Mo(110)-(2×1) with 0.5 ML of O in threefold hollow sites, surface Mo atom (bonded to 2 O and 10 Mo, and to O of the adsorbate; 1.1 Å below the adsorbate-free surface's top heavy atom) beside intact adsorbed W(CO)6, surface coverage 0.89 nm⁻² by r2SCAN+rVV10 (remark: at best metastable, as a reacted form is lower) => shortest Mo-O bond distance 2.04 Å, longest Mo–O bond 2.06 Å, minimum Mo–Mo bond length 2.61 Å, max. Mo-Mo bond distance 3.20 Å, substrate–adsorbate bond distance d(Mo–O) 2.58 Å